Simulation summary

Compound, Space group, Case, Theory, Remark, Formation energy [eV]
Cu5AsSe6, C2/m, "neutral Se vacancy (site 2 of 2), 36-atom cell, from the pure elements", PET-OMAD-S (machine-learned potential), -, 1.19
In2GaAs3, Pm, "neutral In-on-Ga antisite (site 1 of 2), 24-atom cell, from the pure elements", MACE-MPA-0 (machine-learned potential), -, 0.17
TaW3Mo2N6, P3m1, "neutral N vacancy (site 3 of 6), 48-atom cell, from the pure elements", HSE06, doubtful: it includes the strain energy of another functional's geometry, 0.87
Ru2NiAgAl6, Amm2, "neutral point defect V_Ru (next to 1 Ag, 9 Al and 4 Ru), 30-atom cell, from the pure elements", WC, doubtful: it includes the strain energy of another functional's geometry, 1.92